Formula	Symmetry	System	Method	Remark	Result
CuAl2O4	I4_1/amd, No. 141	-	Boltzmann equation in r²SCAN+U	without scattering by spins	ratio of the best direction's lattice thermal conductivity to the worst's at 300 K by the Boltzmann equation in r2SCAN+U 1.13; lattice thermal conductivity in its worst direction at 300 K by the Boltzmann equation in r2SCAN+U 5.99 W/(m K); mean lattice thermal conductivity in r2SCAN+U at 300 K 6.25 W/(m K)
Sc8N5	R-3m, No. 166	-	isotropic Eliashberg theory in r²SCAN	-	superconducting temperature by isotropic Eliashberg theory 0.0 K
AgAl8	P-3m1	spin-orbit: if heavy	linear response in r²SCAN	-	electron-phonon coupling λ 0.33
Li2Ba6Zn	Fmmm	(100) surface	DFT-LDA	-	surface energy 0.42 J/m2